First-principles data

- Pd3CuSb8 in No. 148: r²SCAN shear modulus 35.4 GPa, Young's modulus 93.9 GPa, Poisson ratio 0.32, density 8.17 g/cm³, hydrostatic bulk modulus 89.1 GPa, universal anisotropy index 0.69